Simulation summary

DFT-HSE06 run on GaAlSb₂ in #160 (remark: doubtful: it includes the strain energy of another functional's geometry) finished: energy relative to the P4̄m2 phase = -1.08 meV per atom